Computed values

- monoclinic NaZr3O6 (Cm, #8): SevenNet-0 (machine-learned potential) volume 13.4 Å³/atom
- Cd5S3Te2 (Imm2): PET-OMat-S (machine-learned potential) volume 29.8 Å³/atom